First-principles data

Fe(i) in wurtzite GaN (No. 186) (net spin 4 μB at charge +2 and 3 μB at charge +1) was studied in DD-r2SCAN (remark: such values missed their lab check), where its vertical transition energy for radiative electron capture, initial charge state +2 equals 0.95 eV, its vertical optical transition energy for electron ionization at q = +1 equals 2.31 eV, its vertical photoluminescence energy for hole capture at charge +1 equals 1.38 eV and its vertical valence-band-to-defect transition energy, initial charge +2 equals 2.74 eV.

Within transition-state theory on PBEsol, an individual H atom on the (110) surface of Rh (remark: the same calculation in r2SCAN+rVV10 missed its lab check on barriers) is found to have a k_hop per path along the easiest direction (T = 25 °C) of 1.7e+11 s⁻¹ and a k_hop per path along the easiest direction (T = 100 °C) of 4.2e+11 s⁻¹.

a rearranged form of fluorinated α-Al2O3(1-102), with terminal F and bridging F, after adsorbing 3.3 HF per nm² (1.22 nm² cell) was studied in r2SCAN+rVV10 (remark: a rebuilt layer, which a real surface needn't reach; from a provisional projection), where its mean ICOHP of the intact back bonds to F, O before the modification (lifted surface Al bonded to 1 F of the added atoms) equals -5.23 eV and its mean ICOHP of the intact back bonds to F, O after the modification (lifted surface Al bonded to 1 F of the added atoms) equals -5.08 eV.

Within PBE0-D3(BJ)//ωB97X-D3(BJ), the product complex of the gas-phase protolysis SiF4 + CH3C(O)OH → SiF3OC(CH3)(O) + HF (singlet) (remark: not checked against measurements) is found to have a H_rel (298 K, separated reactants as zero) of 17.7 kJ/mol.

An N atom (bonded to 3 Si of the surface) of reacted NF3 (split into N (on Si) and 3 × F (on Si)) on Si(100)-(2×1), with one F on each dimer atom (coverage 0.85 per nm²) was studied in r2SCAN ΔSCF on r2SCAN+rVV10 geometries (remark: not checked against measurements; other products may be lower), where its ΔBE(N 1s) vs. gas-phase NF3 (reference N bonded to 3 F) equals -10.18 eV, its N 1s CLS in the initial-state approximation, relative to N bonded to 3 F in an isolated NF3 molecule equals -6.05 eV and its final-state effect on the N 1s core-electron binding energy shift from N bonded to 3 F in gaseous NF3 equals -4.13 eV.

An In atom (bonded to 6 O; to 5 O without the defect; 3.71 Å from the defect) at interstitial H (charge -1; as a hydroxyl; nearest metals Ga at 2.1 Å, Ga at 2.3 Å, In at 2.4 Å, Zn at 2.7 Å and Zn at 3.2 Å) in amorphous In-Ga-Zn oxide (In:Ga:Zn = 2:3:1) was studied in HSE06 on r2SCAN geometries (remark: such values missed their lab check, which had only other elements; a learned potential made the glass; the structure isn't a minimum in HSE06; metals trap two of the electrons, and in HSE06 such forms are almost never as stable as charge +1; the sign means little, as η is near 1), where its nuclear quadrupole interaction constant C_Q(¹¹⁵In) equals -243 MHz.

Within r2SCAN, Nb on Hf's site next to Sc on Hf's site in monoclinic HfO2 (P21/c) (charge 0) (remark: such values missed their lab check) is found to have an initial-state O 1s BE shift vs. pristine bulk (one atom, 3.0 Å from defect center) of 0.20 eV, an initial-state O 1s BE shift vs. pristine bulk (one atom, 3.2 Å from defect center) of 0.37 eV, an initial-state O 1s BE shift vs. pristine bulk (one atom, 3.6 Å from defect center) of 0.36 eV, an initial-state O 1s BE shift vs. pristine bulk (one atom, 3.8 Å from defect center) of -0.22 eV, an initial-state O 1s BE shift vs. pristine bulk (one atom, 4.0 Å from defect center) of -0.23 eV and an initial-state O 1s BE shift vs. pristine bulk (one atom, 4.1 Å from defect center) of 0.04 eV.

Within DD-PBE0 on HSE06 geometries, a nearest-neighbor S(O)–S(O) pair in low quartz (O2Si) (charge +1, spin 1/2, about C2 symmetry, nucleus: S with 2 Si at 2.13 to 2.15 Å, part of the defect and with the most spin, mean of 2 alike) (remark: the isotropic part lacks core polarization) is found to have an isotropic ³³S hyperfine constant of 76.5 MHz and a ³³S anisotropic hf interaction constant b (A_parallel = a_iso + 2b) of 48.0 MHz.

Within r2SCAN+rVV10//rev-vdW-DF2, the reaction Hf(NH3)CpCl3* → Hf(HCl)(NH2)CpCl2* on Hf/N-terminated HfN(100) (remark: the same calculation in rev-vdW-DF2 missed its lab check; an adsorbate's ring lies on the surface, and has nearly left its metal; the barrier may be far too high, as the path may not begin at the reactant's lowest pose; a reactant or product has no intact minimum; further bonds break past the saddle) is found to have an activation energy from the adsorbed reactant of 2.25 eV.

Within r2SCAN, an O atom (bonded to 2 In and 2 Ga; 2.80 Å from the defect) at an O vacancy holding two H (charge +2; as one H on metal and a hydroxyl; the missing O was bonded to 2 Ga; nearest metals Ga at 1.8 Å, Ga at 2.0 Å, Ga at 2.7 Å, In at 3.3 Å and In at 3.5 Å) in amorphous In-Ga oxide (In:Ga = 1:2) (remark: not checked against measurements; a learned potential made the glass; without the cell's charged background, about 0.2 eV higher per unit of positive charge; with the core hole its sign may differ) is found to have an initial-state chemical shift of the O 1s binding energy from its mean in the defect-free film of 0.90 eV and an initial-state O 1s core-level binding energy shift relative to the same atom in the defect-free structure of 0.26 eV.

Within HISS, a regular Hf atom (as a self-trapping site) near the interface of amorphous HfO2 on amorphous In3GaZn2O8 (2.4 Å into the amorphous HfO2 from interface 1, at a site bonded to 6 O) (remark: one site in one model; shallow levels aren't counted; includes a wider rearrangement of the stack) is found to have an energetically favored charge state with the Fermi level at the top of the valence band of amorphous In3GaZn2O8 of 2 e and a stable charge state at the CBM of amorphous In3GaZn2O8 of 0.00 e.

Ir(N) in NZr (No. 225) was studied in RPBE on r2SCAN geometries (remark: not checked against measurements), where its solution energy of Ir relative to bulk Ir and N2 equals 5.49 eV.

Within r2SCAN on HSE06 geometries, a nearest-neighbor Cu(Zn)–Al(Zn) pair in wurtzite OZn (charge +1, spin 1/2, about Cs symmetry, nucleus: Cu with 4 O at 1.92 to 2.18 Å, part of the defect and with the most spin) is found to have a local spin population from Voronoi analysis of 0.680 electrons.

Within r2SCAN+rVV10, the band of the rock of CH3 bonded to N (mixed with the antisymmetric N-C stretch of CH3 bonded to N; the 3rd highest in wavenumber of 3 such; one mode per cell) at the reacting site after the step SiMe3(NMe2) → SiMe3* + NMe2* on bare (111)-oriented Ag (1.2 nm² cell) (remark: the product may have lower forms) is found to have a fraction of the band's vibrational character from the assigned motion of 55 %.

Within PBEsol, the band of the C-C stretch of CH3 bonded to C (mixed with the antisymmetric Si-N stretch of NH bonded to two Si; the higher in wavenumber of 2 such; one mode per cell) at the reacting site after the step Ru(dmbd)(CO)3 → Ru(dmbd)(CO)2* + CO (dmbd = 2,3-dimethylbutadiene) on β-Si3N4(0001) with 6.0 NH2 and 6.0 NH per nm² (1.5 nm² cell) (remark: not checked against measurements; the product may have lower forms) is found to have an IR intensity per cell with the field normal to the surface of 1.7 km/mol.

Within optB88-vdW//rev-vdW-DF2, CH2CH2OH adsorbed on Ru(0001) with an F precoverage of 11.8 nm⁻² (1.02 nm² cell) (remark: the same calculation in rev-vdW-DF2 missed its lab check on clean surfaces) is found to have a formation energy relative to CH4(g), H2O(g) and H2(g) of 1.58 eV and a change in adsorption energy relative to the clean surface (positive = weaker binding) of 0.37 eV.

Within ωB97X-D3(BJ), the gas-phase ligand-exchange reaction MoI4 + SiH3N(CH3)2 → Mo(N(CH3)2)I3 + SiH3I is found to have a change in entropy from reactants to products at 298 K and 1 bar of 8.6 J/(mol K) and a zero-point vibrational energy contribution to the heat of reaction of -1.5 kJ/mol.

Within HSE06, V_Si near the interface of SiO2 on the 4H polytype of SiC, (1-100) face (2.8 Å into the 4H-SiC from interface 1, at a site bonded to 4 C) (remark: one site in one model; this method missed its lab check) is found to have a C-13 isotropic hyperfine constant (A_iso) on the maximum-spin atom, charge state -1 of 43.8 MHz.

an individual V atom on the (100) surface of Pt was studied in transition-state theory on PBEsol with r2SCAN+rVV10's prefactor (remark: the same calculation in r2SCAN+rVV10 missed its lab check on barriers; functionals disagree on its spin), where its k_hop per path along the easiest direction (T = 25 °C) equals 1.2e-12 s⁻¹, its k_hop per path along the easiest direction (T = 100 °C) equals 1.1e-07 s⁻¹, its k_hop per path along the easiest direction (T = 250 °C) equals 0.049 s⁻¹ and its k_hop per path along the easiest direction (T = 400 °C) equals 67 s⁻¹.

Mo on C's site in Si2CN4 (Aea2) was studied in r2SCAN with HSE06 band edges (remark: a charge may not be stable; a further charge may be stable; the carriers may be the host's own), where its q_min (lowest stable charge state) equals -4 e.

CH3CHCH2* → CH2CHCH2* + H* on Ir(211) precovered with 7.3 CO/nm² (1.09 nm² cell) was studied in RPBE//rev-vdW-DF2 (remark: the layer rearranges into a higher form than its reference, and a lower one may exist; the layer rearranges into a lower form than its reference; the layer has a lower arrangement that the search missed; the barrier may be too high, as the path starts above the reactants' lowest state), where its activation energy of the reverse reaction from the separately adsorbed products equals 0.63 eV.

Within rev-vdW-DF2, the CH3C adsorbate on a Ni/Si-terminated NiSi(010) slab (bulk axes b < a < c) is found to have a d_min(C–Si), adsorbate C to surface Si of 1.86 Å, a d_min(C–Ni), adsorbate C to surface Ni of 2.15 Å, an intramolecular C–C bond length of the adsorbed species of 1.52 Å and a d_C–H of the adsorbed species of 1.10 Å.

rutile TiO2 with 2 Al for Ti and 1 O vacancy in 8 formula units (lowest arrangement found, (110) film clamped to the lattice of RuO2, space group Cm, the ideal rutile cell's axes a ≤ b) was studied in PBEsol (remark: not checked against measurements; the film keeps a shear from its dopants' order), where its a equals 4.471 Å, its unit-cell edge length b equals 4.471 Å and its unit-cell edge length c equals 3.094 Å.

The reaction In(CH3)3(g) → In(CH3)2* + CH3* (dissociative adsorption; In(CH3)2 goes to the N rest atom and CH3 to the In adatom) at an adatom and the nearest rest atom (bare In and bare N) on clean InN(000-1)-2×2 with In adatoms (1.30 nm² cell) was studied in r2SCAN+rVV10, where its bond distance of the new In-N bond in the product state equals 2.10 Å and its bond distance of the new C-In bond in the product state equals 2.16 Å.